First-principles data

At the RPBE//rev-vdW-DF2 level, the reaction CH2CH* → CH2C* + H* on Ir(100) shows an activation barrier from the adsorbed reactant of 0.75 eV. According to rev-vdW-DF2, the reaction RuCp2* → Ru(Cp)* + (Cp)* on Al-terminated RuAl(100) precovered with 6.2 CH3 per nm² (1.61 nm² cell) (remark: this method missed its lab check on clean surfaces' barriers; the saddle has no imaginary mode on a rigid slab; a lower path may have been missed; DFT didn't follow the whole path) has an activation barrier from the adsorbed reactant of 2.30 eV and an energy of the transition state relative to the gas-phase reactant of 1.63 eV. At the RPBE//rev-vdW-DF2 level, the splitting of surface-bound (CH3)2NNH2 into surface-bound CH3N(CH2)NH2 and one hydrogen adatom on rhodium (111) precovered with methylcyclopentadienyl at an areal density of 1.9 nm⁻² (1.57 nm² of surface per periodic cell) (remark: the reactant is unbound in this method, so this means little) shows an activation barrier from the adsorbed reactant of 0.90 eV. At the RPBE//rev-vdW-DF2 level, the reaction (Cp)* → cyclo[CCHCHCHCH]* + H* on Si-terminated MnP-type RhSi(011) (axes b < a < c) precovered with 12.6 Si per nm² (1.58 nm² of surface per periodic cell) (remark: the surface itself rearranges; the barrier may be too high, as the path starts above the reactants' lowest state; the search may have missed a lower arrangement of the layer) shows an activation barrier from the adsorbed reactant of 1.30 eV and a reverse activation barrier from the separately adsorbed products of 1.61 eV.